rev-vdW-DF2 gives the aluminum acetylacetonate species Al(acac)(CH3) on Rh(100) (acac: acetylacetonate) an intra-adsorbate C–O bond length of 1.38 angstrom.